Calculated properties

Calculations on the band of the C-C stretch of CH bonded to two C (mixed with the bend of CH bonded to two C; the highest in wavenumber of 4 such; 2 modes per cell) at the reacting site after the step O-H* + SiPh(OMe)3 → O-SiPh(OMe)2* + MeOH on amorphous SiO$_2$ with a surface OH density of 4.1 nm⁻² (in-plane cell area of 1.5 nm²) with r2SCAN+rVV10 (remark: one small patch, and a learned potential made the glass; the product may have lower forms) yield a mean length of the stretching bonds of 1.394 Å, a Cartesian force constant between the bond's two atoms (along the bond) of 31.9 eV/Å² and a share of the named motion in the band of 59 %.